According to DFT (r2SCAN), AlIrLaZn₂ (Imm2) has a La 5d orbital occupancy per atom of 2.3, an occupied La 5d band centre relative to EF of -2.56 eV, a La 4f orbital occupancy per atom of 0.2, an occupied La 4f band centre relative to EF of -1.68 eV, an Ir 5d orbital occupancy per atom of 8.3 and an occupied Ir 5d band centre relative to EF of -2.60 eV.
At the DFT (r2SCAN) level, In₈Mg₂Pt (P4/mmm) shows a Pt 5d orbital occupancy per atom of 9.0, an occupied Pt 5d band centre relative to EF of -3.69 eV, an In 5s orbital occupancy per atom of 1.2, an occupied In 5s band centre relative to EF of -5.28 eV, an In 5p orbital occupancy per atom of 2.1 and an occupied In 5p band centre relative to EF of -3.58 eV.
According to DFT (r2SCAN), O₆RaSr₅ (C2/m) has an O 2p orbital occupancy per atom of 5.4 and a VBM-referenced center of mass of the occupied O 2p partial DOS of -0.95 eV.
At the DFT (r2SCAN) level, Ca₃N₅W₃ (P-1) shows a W 5d orbital occupancy per atom of 4.3, an occupied W 5d band centre relative to EF of -3.89 eV, a N 2p orbital occupancy per atom of 4.3 and an occupied N 2p band centre relative to EF of -4.85 eV.
At the DFT (r2SCAN) level, Ga₄Pd₁₃Y₆ (Im-3m) shows a Ga 4p orbital occupancy per atom of 2.2 and an occupied Ga 4p band centre relative to EF of -3.42 eV.
At the DFT (r2SCAN) level, Au₄Sr₃Zn₂ (C2/m) shows an Au 5d orbital occupancy per atom of 9.8, an occupied Au 5d band centre relative to EF of -4.72 eV, a Zn 3d orbital occupancy per atom of 10 and an occupied Zn 3d band centre relative to EF of -7.55 eV.
At the r2SCAN+U level, Cl₄CuLi₂ (C2/m) shows a Cu 3d orbital occupancy per atom of 9.3, a VBM-referenced center of mass of the occupied Cu 3d partial DOS of -3.25 eV, a Cl 3p orbital occupancy per atom of 5.6 and a VBM-referenced center of mass of the occupied Cl 3p partial DOS of -1.94 eV.
At the r2SCAN+rVV10 level, C4H14Cl4CuN2 (P21/c) shows a N 2p orbital occupancy per atom of 3.9, a VBM-referenced center of mass of the occupied N 2p partial DOS of -7.90 eV, a H 1s orbital occupancy per atom of 0.6, a VBM-referenced center of mass of the occupied H 1s partial DOS of -6.05 eV, a Cu 3d orbital occupancy per atom of 9.4 and a VBM-referenced center of mass of the occupied Cu 3d partial DOS of -2.05 eV.
According to DFT (r2SCAN), Ge₂Ni₉Pt (P4/mmm) has a Ge 4p orbital occupancy per atom of 3.1 and an occupied Ge 4p band centre relative to EF of -4.96 eV.
At the DFT (r2SCAN) level, Bi₂CaF₁₁ (Ibam) shows a Bi 6s orbital occupancy per atom of 1.2, an occupied Bi 6s band centre relative to EF of -9.27 eV, a Bi 6p orbital occupancy per atom of 0.8, an occupied Bi 6p band centre relative to EF of -5.52 eV, a F 2p orbital occupancy per atom of 5.6 and an occupied F 2p band centre relative to EF of -3.50 eV.
At the DFT (r2SCAN) level, CoPd₂Y₆ (P2₁/c) shows an Y 4d orbital occupancy per atom of 2.0, an occupied Y 4d band centre relative to EF of -1.69 eV, a Co 3d orbital occupancy per atom of 8.0, an occupied Co 3d band centre relative to EF of -1.84 eV, a Pd 4d orbital occupancy per atom of 9.3 and an occupied Pd 4d band centre relative to EF of -3.63 eV.
According to DFT (r2SCAN), AgAs₂BaCu (I-4m2) has an As 4s orbital occupancy per atom of 1.8, an occupied As 4s band centre relative to EF of -11.22 eV, an As 4p orbital occupancy per atom of 4.2 and an occupied As 4p band centre relative to EF of -3.33 eV.
At the r2SCAN+U level, Cu₆GdNaO₈ (Pm-3) shows a Gd 5d orbital occupancy per atom of 1.3, a VBM-referenced center of mass of the occupied Gd 5d partial DOS of -4.06 eV, a Gd 4f orbital occupancy per atom of 7.1, a VBM-referenced center of mass of the occupied Gd 4f partial DOS of -2.73 eV, a Cu 3d orbital occupancy per atom of 9.3 and a VBM-referenced center of mass of the occupied Cu 3d partial DOS of -4.22 eV.
At the DFT (r2SCAN) level, Ag₂AlGa₃ (C2/m) shows an Ag 4d orbital occupancy per atom of 9.8, an occupied Ag 4d band centre relative to EF of -5.50 eV, a Ga 4s orbital occupancy per atom of 1.2, an occupied Ga 4s band centre relative to EF of -6.17 eV, a Ga 4p orbital occupancy per atom of 2.1 and an occupied Ga 4p band centre relative to EF of -4.04 eV.
At the r2SCAN+U level, Ba2CaV2Si4O14 (P1) shows an O 2p orbital occupancy per atom of 5.1 and a VBM-referenced center of mass of the occupied O 2p partial DOS of -4.77 eV.
At the DFT (r2SCAN) level, AlNb₂Ru₅Si₂ (P4/mbm) shows a Si 3p orbital occupancy per atom of 2.6 and an occupied Si 3p band centre relative to EF of -4.94 eV.
According to DFT (r2SCAN), Cu₂Ga₉Sc₃ (Immm) has a Sc 3d orbital occupancy per atom of 1.9, an occupied Sc 3d band centre relative to EF of -2.00 eV, a Cu 3d orbital occupancy per atom of 9.7, an occupied Cu 3d band centre relative to EF of -3.93 eV, a Ga 4s orbital occupancy per atom of 1.0 and an occupied Ga 4s band centre relative to EF of -7.30 eV.
At the r2SCAN+rVV10 level, Cl₆HgPaRb₂ (R3) shows a Rb 4p orbital occupancy per atom of 6.0, a VBM-referenced center of mass of the occupied Rb 4p partial DOS of -11.39 eV, a Hg 5d orbital occupancy per atom of 10, a VBM-referenced center of mass of the occupied Hg 5d partial DOS of -5.56 eV, a Pa 6d orbital occupancy per atom of 2.2 and a Pa 5f orbital occupancy per atom of 1.8.
According to r2SCAN+U, AcCrMoO₆ (P312) has a Mo 4d orbital occupancy per atom of 3.2, a VBM-referenced center of mass of the occupied Mo 4d partial DOS of -5.44 eV, an O 2p orbital occupancy per atom of 4.8 and a VBM-referenced center of mass of the occupied O 2p partial DOS of -3.45 eV.
At the r2SCAN+U level, triplite CuFLiO₄S shows a F 2p orbital occupancy per atom of 5.8 and a VBM-referenced center of mass of the occupied F 2p partial DOS of -2.61 eV.
At the r2SCAN+U level, BaCl₆CsU (P-31c) shows a Cs 5p orbital occupancy per atom of 6.0, a VBM-referenced center of mass of the occupied Cs 5p partial DOS of -8.91 eV, a Ba 5p orbital occupancy per atom of 6.0, a VBM-referenced center of mass of the occupied Ba 5p partial DOS of -13.49 eV, a U 6d orbital occupancy per atom of 1.6 and a U 5f orbital occupancy per atom of 3.2.
At the r2SCAN+rVV10 level, C6H10Cu2N20 (P21/c) shows a Cu 3d orbital occupancy per atom of 9.3, a VBM-referenced center of mass of the occupied Cu 3d partial DOS of -2.53 eV, a C 2p orbital occupancy per atom of 2.7, a VBM-referenced center of mass of the occupied C 2p partial DOS of -5.85 eV, a N 2p orbital occupancy per atom of 3.0 and a VBM-referenced center of mass of the occupied N 2p partial DOS of -5.26 eV.
At the DFT (r2SCAN) level, La₂Pt₆Si (P-3m1) shows a La 5d orbital occupancy per atom of 2.1, an occupied La 5d band centre relative to EF of -3.54 eV, a La 4f orbital occupancy per atom of 0.2, an occupied La 4f band centre relative to EF of -2.65 eV, a Pt 5d orbital occupancy per atom of 9.0 and an occupied Pt 5d band centre relative to EF of -3.38 eV.
At the DFT (r2SCAN) level, Hf₂Ru₃Sc (P4/mmm) shows a Sc 3d orbital occupancy per atom of 1.8, an occupied Sc 3d band centre relative to EF of -1.88 eV, a Hf 5d orbital occupancy per atom of 2.9, an occupied Hf 5d band centre relative to EF of -2.59 eV, a Ru 4d orbital occupancy per atom of 7.4 and an occupied Ru 4d band centre relative to EF of -2.18 eV.
According to DFT (r2SCAN), FeRh4Al3 (P4/mmm) has a Fe 3d orbital occupancy per atom of 6.4, an occupied Fe 3d band centre relative to EF of -4.15 eV, a Rh 4d orbital occupancy per atom of 8.5, an occupied Rh 4d band centre relative to EF of -3.39 eV, an Al 3p orbital occupancy per atom of 2.1 and an occupied Al 3p band centre relative to EF of -4.56 eV.
At the DFT (r2SCAN) level, LiNd₂Si₂ (P4/mbm) shows a Nd 5d orbital occupancy per atom of 2.2, an occupied Nd 5d band centre relative to EF of -1.87 eV, a Si 3p orbital occupancy per atom of 3.1 and an occupied Si 3p band centre relative to EF of -2.06 eV.
At the r2SCAN+U level, NaCo(HCO₂)₃ (C2) shows an O 2p orbital occupancy per atom of 4.8 and a VBM-referenced center of mass of the occupied O 2p partial DOS of -3.56 eV.
According to DFT (r2SCAN), Fe₈InNb₃ (P3m1) has an In 5p orbital occupancy per atom of 2.7 and an occupied In 5p band centre relative to EF of -3.55 eV.
At the r2SCAN+rVV10 level, C₁₀H₁₃N₃O₃ (P-1) shows a C 2p orbital occupancy per atom of 2.7, a VBM-referenced center of mass of the occupied C 2p partial DOS of -5.61 eV, a H 1s orbital occupancy per atom of 0.6, a VBM-referenced center of mass of the occupied H 1s partial DOS of -6.20 eV, an O 2p orbital occupancy per atom of 4.5 and a VBM-referenced center of mass of the occupied O 2p partial DOS of -3.84 eV.
According to DFT (r2SCAN), Cu₂InRuY₄ (R-3m) has an In 5s orbital occupancy per atom of 1.2, an occupied In 5s band centre relative to EF of -5.83 eV, an In 5p orbital occupancy per atom of 2.6 and an occupied In 5p band centre relative to EF of -1.89 eV.
At the DFT (r2SCAN) level, LaLiOTe (P4/nmm) shows a Te 5s orbital occupancy per atom of 1.7, a VBM-referenced center of mass of the occupied Te 5s partial DOS of -10.00 eV, a Te 5p orbital occupancy per atom of 5.0 and a VBM-referenced center of mass of the occupied Te 5p partial DOS of -1.50 eV.
At the DFT (r2SCAN) level, CHfTiZn (R3m) shows a Hf 5d orbital occupancy per atom of 3.2, an occupied Hf 5d band centre relative to EF of -2.72 eV, a Ti 3d orbital occupancy per atom of 2.9, an occupied Ti 3d band centre relative to EF of -2.18 eV, a Zn 3d orbital occupancy per atom of 9.9 and an occupied Zn 3d band centre relative to EF of -7.18 eV.